Formula & System & Method & Remark & Ga 1s binding energy shift in the initial-state approximation, relative to the Ga mean in the pristine film [eV] & Ga 1s binding energy shift in the initial-state approximation, relative to the same atom without the defect [eV] \\
\hline
low-density amorphous InGaZnO$_{4}$ (5.24 g/cm³) & Ga atom (bonded to 4 O; 3.26 Å from the defect) at interstitial H (charge -1; as a hydroxyl; nearest metals Ga at 2.6 Å, In at 2.7 Å, In at 2.7 Å, In at 2.9 Å and Zn at 3.0 Å) & r2SCAN meta-GGA & not checked against measurements; a learned potential made the glass; metals trap two of the electrons, and in HSE06 such forms are almost never as stable as charge +1; includes a lasting rearrangement of the glass; without the cell's charged background, about 0.2 eV higher per unit of positive charge; with the core hole its sign may differ & 0.07 & 0.01 \\
amorphous Ga-Zn-O with Ga:Zn = 1:2 & Ga atom (bonded to 4 O; 3.85 Å from the defect) at interstitial H (charge +1; as a hydroxyl; nearest metals Ga at 2.4 Å, Zn at 2.4 Å, Zn at 2.4 Å, Zn at 2.7 Å and Zn at 2.9 Å) & r2SCAN meta-GGA & not checked against measurements; a learned potential made the glass; includes a lasting rearrangement of the glass; without the cell's charged background, about 0.2 eV higher per unit of positive charge; with the core hole its sign may differ & -0.17 & -0.05 \\
amorphous InGaZnO_x (In/Ga/Zn molar ratio 1/3/6) & Ga atom (with a share of the trapped electrons; neighbours O at 1.84, 1.85 and 2.02 Å; nearest metal Ga at 2.51 Å; 1.67 Å from the defect) at an O vacancy (charge 0; the missing O was bonded to 1 In, 2 Ga and 1 Zn; nearest metals Ga at 1.7 Å, Ga at 1.7 Å, Zn at 1.8 Å, In at 2.7 Å and Ga at 3.2 Å) & r2SCAN meta-GGA & not checked against measurements; a learned potential made the glass; with the core hole its sign may differ & 0.66 & 0.21 \\
amorphous InGaZnO_x (In/Ga/Zn molar ratio 2/1/2) & Ga atom (bonded to 5 O; 3.86 Å from the defect) at an O vacancy holding one H (charge +1; as H on metal; the missing O was bonded to 2 In and 2 Zn; nearest metals Zn at 1.8 Å, Zn at 1.9 Å, In at 2.2 Å, In at 2.6 Å and Ga at 3.4 Å) & r2SCAN meta-GGA & not checked against measurements; a learned potential made the glass; without the cell's charged background, about 0.2 eV higher per unit of positive charge; with the core hole its sign may differ & 0.05 & 0.07 \\
amorphous Ga2O3 & Ga atom (bonded to 4 O; 3.81 Å from the defect) at an O vacancy (charge +2; the missing O was bonded to 3 Ga; nearest metals Ga at 1.9 Å, Ga at 2.0 Å, Ga at 2.1 Å, Ga at 2.7 Å and Ga at 2.9 Å) & r2SCAN meta-GGA & not checked against measurements; a learned potential made the glass; without the cell's charged background, about 0.2 eV higher per unit of positive charge; with the core hole its sign may differ & 0.08 & 0.03 \\
amorphous In-Ga-O with In:Ga = 3:1 & Ga atom (with a share of the trapped electrons; neighbours O at 1.85, 1.87 and 1.97 Å; nearest metal Ga at 2.97 Å; 1.62 Å from the defect) at an O vacancy (charge 0; the missing O was bonded to 2 In and 1 Ga; nearest metals Ga at 1.6 Å, In at 2.0 Å, In at 2.2 Å, Ga at 3.0 Å and In at 3.5 Å) & r2SCAN meta-GGA & not checked against measurements; a learned potential made the glass; with the core hole its sign may differ & 0.17 & 0.28 \\
amorphous InGaZnO_x (In/Ga/Zn molar ratio 1/4/1) & Ga atom (bonded to 4 O; 3.25 Å from the defect) at an O vacancy holding two H (charge 0; as two H on metals; the missing O was bonded to 3 Ga; nearest metals Ga at 1.8 Å, Ga at 2.0 Å, Ga at 2.4 Å, Ga at 2.8 Å and Zn at 3.2 Å) & r2SCAN meta-GGA & not checked against measurements; a learned potential made the glass; with the core hole its sign may differ & -0.35 & -0.08 \\
amorphous Ga-Zn-O with Ga:Zn = 5:1 & Ga atom (bonded to 4 O; to 5 O without the defect; 3.65 Å from the defect) at an O vacancy holding one H (charge +1; as H on metal; the missing O was bonded to 3 Ga; nearest metals Ga at 1.8 Å, Ga at 2.0 Å, Ga at 2.0 Å, Zn at 3.2 Å and Ga at 3.4 Å) & r2SCAN meta-GGA & not checked against measurements; a learned potential made the glass; includes a lasting rearrangement of the glass; without the cell's charged background, about 0.2 eV higher per unit of positive charge; with the core hole its sign may differ & 0.23 & 0.64 \\